amorphous Ga-Zn oxide (Ga:Zn = 1:5), H on metal at an O vacancy holding one H (charge +1) / HSE06 on r²SCAN geometries (remark: such values missed their lab check, which had only other elements; a learned potential made the glass; some sites include a lasting rearrangement of the glass) / mean magnitude of the ²H quadrupolar coupling constant C_Q over 6 sites: 0.063 MHz / minimum magnitude of the ²H quadrupolar coupling constant C_Q over 6 sites: 0.039 MHz / upper end of the range of ²H C_Q magnitudes at 6 sites: 0.095 MHz / 1σ dispersion in the magnitude of C_Q (e²qQ/h) for ²H over 6 sites: 0.021 MHz
amorphous multicomponent oxide with In, Ga and Zn cations in a mole ratio of 4:2:3, hydroxyl's H at an O vacancy holding two H (charge +2) / r2SCAN meta-GGA (remark: such values missed their lab check, which had only other elements; a learned potential made the glass) / mean magnitude of the ²H quadrupolar coupling constant C_Q over 6 sites: 0.241 MHz / minimum magnitude of the ²H quadrupolar coupling constant C_Q over 6 sites: 0.125 MHz / upper end of the range of ²H C_Q magnitudes at 6 sites: 0.290 MHz / 1σ dispersion in the magnitude of C_Q (e²qQ/h) for ²H over 6 sites: 0.065 MHz
non-crystalline InGaZnO4 formed by cooling at 270 kelvin per picosecond, hydroxyl's H at interstitial H (charge +1) / r2SCAN meta-GGA (remark: such values missed their lab check, which had only other elements; a learned potential made the glass; some sites include a lasting rearrangement of the glass) / mean magnitude of the ²H quadrupolar coupling constant C_Q over 32 sites: 0.246 MHz / minimum magnitude of the ²H quadrupolar coupling constant C_Q over 32 sites: 0.130 MHz / upper end of the range of ²H C_Q magnitudes at 32 sites: 0.306 MHz / 1σ dispersion in the magnitude of C_Q (e²qQ/h) for ²H over 32 sites: 0.049 MHz / average absolute value of C_Q(²H) across the 6 O–H sites whose O has 2 In and 1 Zn bonded neighbors: 0.253 MHz / average absolute value of C_Q(²H) across the 4 O–H sites whose O has 1 In and 1 Ga bonded neighbors: 0.238 MHz
amorphous InGaO_x (In/Ga = 3/1), H on metal at an O vacancy holding one H (charge -1; with two electrons trapped on metals) / r2SCAN meta-GGA (remark: such values missed their lab check, which had only other elements; a learned potential made the glass; most sites may ionize in a larger cell; some sites include a lasting rearrangement of the glass; most sites are probably less stable than at charge +1) / mean magnitude of the ²H quadrupolar coupling constant C_Q over 9 sites: 0.071 MHz / minimum magnitude of the ²H quadrupolar coupling constant C_Q over 9 sites: 0.052 MHz / upper end of the range of ²H C_Q magnitudes at 9 sites: 0.094 MHz / 1σ dispersion in the magnitude of C_Q (e²qQ/h) for ²H over 9 sites: 0.014 MHz
amorphous In-Ga-Zn oxide (In:Ga:Zn = 5:1:6), hydroxyl's H at interstitial H (charge -1; with two electrons trapped on metals) / r2SCAN meta-GGA (remark: such values missed their lab check, which had only other elements; a learned potential made the glass; most sites may ionize in a larger cell; some sites aren't minima in HSE06; most sites include a lasting rearrangement of the glass; most sites are probably less stable than at charge +1) / mean magnitude of the ²H quadrupolar coupling constant C_Q over 16 sites: 0.241 MHz / minimum magnitude of the ²H quadrupolar coupling constant C_Q over 16 sites: 0.153 MHz / upper end of the range of ²H C_Q magnitudes at 16 sites: 0.291 MHz / 1σ dispersion in the magnitude of C_Q (e²qQ/h) for ²H over 16 sites: 0.042 MHz / average absolute value of C_Q(²H) across the 4 O–H sites whose O has 2 In and 1 Zn bonded neighbors: 0.248 MHz / average absolute value of C_Q(²H) across the 5 O–H sites whose O has 1 In and 1 Zn bonded neighbors: 0.236 MHz
amorphous In-Ga oxide (In:Ga = 1:5), H on metal at an O vacancy holding one H (charge +1) / HSE06 on r²SCAN geometries (remark: such values missed their lab check, which had only other elements; a learned potential made the glass; some sites include a lasting rearrangement of the glass) / mean magnitude of the ²H quadrupolar coupling constant C_Q over 6 sites: 0.074 MHz / minimum magnitude of the ²H quadrupolar coupling constant C_Q over 6 sites: 0.064 MHz / upper end of the range of ²H C_Q magnitudes at 6 sites: 0.084 MHz / 1σ dispersion in the magnitude of C_Q (e²qQ/h) for ²H over 6 sites: 0.008 MHz
amorphous InZnO_x (In/Zn = 1/1), H on metal at an O vacancy holding two H (charge 0) / LAK on r²SCAN geometries (remark: such values missed their lab check, which had only other elements; a learned potential made the glass; some sites include a lasting rearrangement of the glass) / mean magnitude of the ²H quadrupolar coupling constant C_Q over 8 sites: 0.062 MHz / minimum magnitude of the ²H quadrupolar coupling constant C_Q over 8 sites: 0.040 MHz / upper end of the range of ²H C_Q magnitudes at 8 sites: 0.094 MHz / 1σ dispersion in the magnitude of C_Q (e²qQ/h) for ²H over 8 sites: 0.016 MHz
amorphous Ga-Zn oxide (Ga:Zn = 2:1), H on metal at an O vacancy holding one H (charge -1; with two electrons trapped on metals) / LAK on r²SCAN geometries (remark: such values missed their lab check, which had only other elements; a learned potential made the glass; some sites include a lasting rearrangement of the glass; most sites are probably less stable than at charge +1) / mean magnitude of the ²H quadrupolar coupling constant C_Q over 6 sites: 0.071 MHz / minimum magnitude of the ²H quadrupolar coupling constant C_Q over 6 sites: 0.051 MHz / upper end of the range of ²H C_Q magnitudes at 6 sites: 0.095 MHz / 1σ dispersion in the magnitude of C_Q (e²qQ/h) for ²H over 6 sites: 0.017 MHz
amorphous multicomponent oxide with In, Ga and Zn cations in a mole ratio of 3:1:2, hydroxyl's H at interstitial H (charge +1) / HSE06 on r²SCAN geometries (remark: such values missed their lab check, which had only other elements; a learned potential made the glass; some sites aren't minima in HSE06; some sites include a lasting rearrangement of the glass) / mean magnitude of the ²H quadrupolar coupling constant C_Q over 22 sites: 0.243 MHz / minimum magnitude of the ²H quadrupolar coupling constant C_Q over 22 sites: 0.104 MHz / upper end of the range of ²H C_Q magnitudes at 22 sites: 0.306 MHz / 1σ dispersion in the magnitude of C_Q (e²qQ/h) for ²H over 22 sites: 0.049 MHz / size of the quadrupole coupling C_Q of ²H (mean over the 3 sites where its O is bonded to 2 In): 0.247 MHz / average absolute value of C_Q(²H) across the 7 O–H sites whose O has 2 In and 1 Zn bonded neighbors: 0.246 MHz
a-Ga2O3, H on metal at an O vacancy holding two H (charge +2) / LAK on r²SCAN geometries (remark: such values missed their lab check, which had only other elements; a learned potential made the glass) / mean magnitude of the ²H quadrupolar coupling constant C_Q over 4 sites: 0.074 MHz / minimum magnitude of the ²H quadrupolar coupling constant C_Q over 4 sites: 0.060 MHz / upper end of the range of ²H C_Q magnitudes at 4 sites: 0.089 MHz / 1σ dispersion in the magnitude of C_Q (e²qQ/h) for ²H over 4 sites: 0.016 MHz
amorphous InGaO_x (In/Ga = 1/2), H on metal at an O vacancy holding one H (charge +1) / HSE06 on r²SCAN geometries (remark: such values missed their lab check, which had only other elements; a learned potential made the glass; some sites include a lasting rearrangement of the glass) / mean magnitude of the ²H quadrupolar coupling constant C_Q over 6 sites: 0.057 MHz / minimum magnitude of the ²H quadrupolar coupling constant C_Q over 6 sites: 0.041 MHz / upper end of the range of ²H C_Q magnitudes at 6 sites: 0.071 MHz / 1σ dispersion in the magnitude of C_Q (e²qQ/h) for ²H over 6 sites: 0.011 MHz
amorphous InZnO_x (In/Zn = 5/1), H on metal at interstitial H (charge -1) / LAK on r²SCAN geometries (remark: such values missed their lab check, which had only other elements; a learned potential made the glass; some sites include a lasting rearrangement of the glass; most sites probably have a lower form) / mean magnitude of the ²H quadrupolar coupling constant C_Q over 8 sites: 0.048 MHz / minimum magnitude of the ²H quadrupolar coupling constant C_Q over 8 sites: 0.028 MHz / upper end of the range of ²H C_Q magnitudes at 8 sites: 0.074 MHz / 1σ dispersion in the magnitude of C_Q (e²qQ/h) for ²H over 8 sites: 0.013 MHz
amorphous multicomponent oxide with In, Ga and Zn cations in a mole ratio of 3:1:1, H on metal at an O vacancy holding two H (charge +2) / LAK on r²SCAN geometries (remark: such values missed their lab check, which had only other elements; a learned potential made the glass) / mean magnitude of the ²H quadrupolar coupling constant C_Q over 4 sites: 0.056 MHz / minimum magnitude of the ²H quadrupolar coupling constant C_Q over 4 sites: 0.040 MHz / upper end of the range of ²H C_Q magnitudes at 4 sites: 0.062 MHz / 1σ dispersion in the magnitude of C_Q (e²qQ/h) for ²H over 4 sites: 0.011 MHz
amorphous multicomponent oxide with In, Ga and Zn cations in a mole ratio of 10:1:1, hydroxyl's H at interstitial H (charge -1; with two electrons trapped on metals) / HSE06 on r²SCAN geometries (remark: such values missed their lab check, which had only other elements; a learned potential made the glass; most sites may ionize in a larger cell; some sites aren't minima in HSE06; most sites include a lasting rearrangement of the glass; most sites are probably less stable than at charge +1) / mean magnitude of the ²H quadrupolar coupling constant C_Q over 17 sites: 0.249 MHz / minimum magnitude of the ²H quadrupolar coupling constant C_Q over 17 sites: 0.173 MHz / upper end of the range of ²H C_Q magnitudes at 17 sites: 0.292 MHz / 1σ dispersion in the magnitude of C_Q (e²qQ/h) for ²H over 17 sites: 0.034 MHz / size of the quadrupole coupling C_Q of ²H (mean over the 4 sites where its O is bonded to 2 In): 0.216 MHz / average absolute value of C_Q(²H) across the 3 O–H sites whose O has 2 In and 1 Zn bonded neighbors: 0.254 MHz
amorphous In-Ga-Zn oxide (In:Ga:Zn = 2:3:1), H on metal at an O vacancy holding one H (charge -1; with two electrons trapped on metals) / r2SCAN meta-GGA (remark: such values missed their lab check, which had only other elements; a learned potential made the glass; most sites may ionize in a larger cell; some sites include a lasting rearrangement of the glass; most sites are probably less stable than at charge +1) / mean magnitude of the ²H quadrupolar coupling constant C_Q over 6 sites: 0.088 MHz / minimum magnitude of the ²H quadrupolar coupling constant C_Q over 6 sites: 0.070 MHz / upper end of the range of ²H C_Q magnitudes at 6 sites: 0.110 MHz / 1σ dispersion in the magnitude of C_Q (e²qQ/h) for ²H over 6 sites: 0.015 MHz
a-In2O3, hydroxyl's H at an O vacancy holding two H (charge +2) / HSE06 on r²SCAN geometries (remark: such values missed their lab check, which had only other elements; a learned potential made the glass) / mean magnitude of the ²H quadrupolar coupling constant C_Q over 4 sites: 0.275 MHz / minimum magnitude of the ²H quadrupolar coupling constant C_Q over 4 sites: 0.259 MHz / upper end of the range of ²H C_Q magnitudes at 4 sites: 0.289 MHz / 1σ dispersion in the magnitude of C_Q (e²qQ/h) for ²H over 4 sites: 0.015 MHz